Calculated properties

* Nb3CrAl2C2 [P3m1], (11-20) surface, 7.6 Å film: DFT-PBEsol E_surf 2.82 J m⁻²